Calculated properties

Compound	Space group	Functional	Result
Ba3LaIrO6	R-3c	DFT-r2SCAN	electrons per atom (filled shells, Ba 5p) 5.9; band centre from the valence band top (filled shells, Ba 5p) -12.29 eV; electrons per atom (filled shells, La 5d) 1.3; band centre from the valence band top (filled shells, La 5d) -3.60 eV; electrons per atom (filled shells, La 4f) 0.3; band centre from the valence band top (filled shells, La 4f) -2.67 eV
hexagonal Ca3AuIn3Si2	P-62m, no. 189	DFT-r2SCAN	electrons per atom (filled shells, Si 3p) 3.6; band centre from the Fermi level (filled shells, Si 3p) -2.45 eV
TiNb2V	P4/mmm	DFT-r2SCAN	electrons per atom (filled shells, Ti 3d) 2.8; band centre from the Fermi level (filled shells, Ti 3d) -1.31 eV; electrons per atom (filled shells, Nb 4d) 4.4; band centre from the Fermi level (filled shells, Nb 4d) -1.80 eV; electrons per atom (filled shells, V 3d) 3.8; band centre from the Fermi level (filled shells, V 3d) -1.64 eV
tetragonal NiIrIn2	P4/mmm, no. 123	DFT-r2SCAN	electrons per atom (filled shells, In 5p) 2.2; band centre from the Fermi level (filled shells, In 5p) -4.53 eV
orthorhombic SrSbSe3	P2_12_12_1, no. 19	r2SCAN+rVV10	electrons per atom (filled shells, Sb 5s) 1.9; band centre from the valence band top (filled shells, Sb 5s) -8.61 eV; electrons per atom (filled shells, Sb 5p) 2.5; electrons per atom (filled shells, Se 4p) 4.7; band centre from the valence band top (filled shells, Se 4p) -2.46 eV
triclinic NaEuP3O9	P-1, no. 2	DFT-r2SCAN	electrons per atom (filled shells, Eu 5d) 0.7; band centre from the valence band top (filled shells, Eu 5d) -8.21 eV; electrons per atom (filled shells, Eu 4f) 7.0; band centre from the valence band top (filled shells, Eu 4f) -0.06 eV; electrons per atom (filled shells, P 3p) 0.8; band centre from the valence band top (filled shells, P 3p) -9.51 eV
cubic Cs2LiGdAt6	Fm-3m, no. 225	r2SCAN+rVV10	electrons per atom (filled shells, At 6p) 5.5; band centre from the valence band top (filled shells, At 6p) -1.41 eV
La8MgAg2	C2/m	DFT-r2SCAN	electrons per atom (filled shells, La 5d) 2.4; band centre from the Fermi level (filled shells, La 5d) -1.01 eV; electrons per atom (filled shells, La 4f) 0.1; band centre from the Fermi level (filled shells, La 4f) -0.70 eV; electrons per atom (filled shells, Ag 4d) 9.7; band centre from the Fermi level (filled shells, Ag 4d) -4.97 eV
tetragonal Sr2MgIr3Sb4	P-4m2, no. 115	DFT-r2SCAN	electrons per atom (filled shells, Ir 5d) 8.4; band centre from the Fermi level (filled shells, Ir 5d) -2.55 eV; electrons per atom (filled shells, Sb 5s) 1.6; band centre from the Fermi level (filled shells, Sb 5s) -10.09 eV; electrons per atom (filled shells, Sb 5p) 3.8; band centre from the Fermi level (filled shells, Sb 5p) -3.68 eV
orthorhombic La2HfVN5	Cmc2_1, no. 36	DFT-r2SCAN	electrons per atom (filled shells, La 5d) 1.4; band centre from the valence band top (filled shells, La 5d) -2.26 eV; electrons per atom (filled shells, La 4f) 0.2; band centre from the valence band top (filled shells, La 4f) -1.38 eV; electrons per atom (filled shells, Hf 5d) 2.1; band centre from the valence band top (filled shells, Hf 5d) -2.45 eV
tetragonal Ca2Pt4Si3As	P-4m2, no. 115	DFT-r2SCAN	electrons per atom (filled shells, As 4p) 3.7; band centre from the Fermi level (filled shells, As 4p) -4.70 eV
tetragonal SrRh2Ga2B	P4/mmm, no. 123	DFT-r2SCAN	electrons per atom (filled shells, B 2p) 2.3; band centre from the Fermi level (filled shells, B 2p) -4.43 eV
triclinic La3RuSn	P-1, no. 2	DFT-r2SCAN	electrons per atom (filled shells, Sn 5s) 1.4; band centre from the Fermi level (filled shells, Sn 5s) -7.26 eV; electrons per atom (filled shells, Sn 5p) 2.9; band centre from the Fermi level (filled shells, Sn 5p) -1.93 eV
monoclinic Ba6Pt2NBr3	C2/m, no. 12	r2SCAN+rVV10	electrons per atom (filled shells, Ba 5p) 5.9; band centre from the Fermi level (filled shells, Ba 5p) -14.32 eV; electrons per atom (filled shells, Pt 5d) 9.5; band centre from the Fermi level (filled shells, Pt 5d) -3.26 eV; electrons per atom (filled shells, N 2p) 4.7; band centre from the Fermi level (filled shells, N 2p) -2.04 eV
monoclinic C6H8Cl2N4S2	P2_1/c, no. 14	r2SCAN+rVV10	electrons per atom (filled shells, C 2p) 2.5; band centre from the valence band top (filled shells, C 2p) -6.40 eV; electrons per atom (filled shells, H 1s) 0.5; band centre from the valence band top (filled shells, H 1s) -8.46 eV; electrons per atom (filled shells, N 2p) 3.8; band centre from the valence band top (filled shells, N 2p) -7.01 eV
cubic EuCrF6	Fm-3m, no. 225	r2SCAN+U	electrons per atom (filled shells, F 2p) 5.6; band centre from the valence band top (filled shells, F 2p) -3.50 eV
rhombohedral As2Se2S	R-3m, no. 166	r2SCAN+rVV10	electrons per atom (filled shells, As 4s) 1.9; band centre from the valence band top (filled shells, As 4s) -10.41 eV; electrons per atom (filled shells, As 4p) 2.7; electrons per atom (filled shells, Se 4p) 4.2; band centre from the valence band top (filled shells, Se 4p) -3.14 eV; electrons per atom (filled shells, S 3p) 4.5
orthorhombic Fe5Co6Ge	Immm, no. 71	DFT-r2SCAN	electrons per atom (filled shells, Fe 3d) 6.6; band centre from the Fermi level (filled shells, Fe 3d) -3.64 eV; electrons per atom (filled shells, Co 3d) 7.8; band centre from the Fermi level (filled shells, Co 3d) -2.92 eV; electrons per atom (filled shells, Ge 4s) 1.5; band centre from the Fermi level (filled shells, Ge 4s) -10.16 eV
orthorhombic NH4VO2(HPO4)	Pca2_1, no. 29	r2SCAN+rVV10	electrons per atom (filled shells, P 3p) 1.1; band centre from the valence band top (filled shells, P 3p) -4.92 eV; electrons per atom (filled shells, O 2p) 4.9; band centre from the valence band top (filled shells, O 2p) -2.39 eV
triclinic C5H4BaN2O5	P-1, no. 2	r2SCAN+rVV10	electrons per atom (filled shells, N 2p) 3.4; band centre from the valence band top (filled shells, N 2p) -4.43 eV; electrons per atom (filled shells, H 1s) 0.5; band centre from the valence band top (filled shells, H 1s) -6.74 eV
orthorhombic NiAl3	Pnma, no. 62	DFT-r2SCAN	electrons per atom (filled shells, Ni 3d) 8.9; band centre from the Fermi level (filled shells, Ni 3d) -2.87 eV; electrons per atom (filled shells, Al 3p) 2.2; band centre from the Fermi level (filled shells, Al 3p) -4.25 eV
monoclinic InGa2SnS6	C2/c, no. 15	DFT-r2SCAN	electrons per atom (filled shells, In 5s) 0.9; band centre from the Fermi level (filled shells, In 5s) -7.30 eV; electrons per atom (filled shells, In 5p) 1.5; electrons per atom (filled shells, Ga 4s) 0.9; band centre from the Fermi level (filled shells, Ga 4s) -8.96 eV; electrons per atom (filled shells, Ga 4p) 1.7
monoclinic Hf2Ti4Ge3N3	C2/c, no. 15	DFT-r2SCAN	electrons per atom (filled shells, Ge 4p) 2.9; band centre from the Fermi level (filled shells, Ge 4p) -3.68 eV; electrons per atom (filled shells, N 2p) 4.1; band centre from the Fermi level (filled shells, N 2p) -5.82 eV
tetragonal TiPd14Sn	P4/mmm, no. 123	DFT-r2SCAN	electrons per atom (filled shells, Ti 3d) 2.6; band centre from the Fermi level (filled shells, Ti 3d) -2.64 eV; electrons per atom (filled shells, Pd 4d) 9.3; band centre from the Fermi level (filled shells, Pd 4d) -2.66 eV; electrons per atom (filled shells, Sn 5s) 1.3; band centre from the Fermi level (filled shells, Sn 5s) -8.37 eV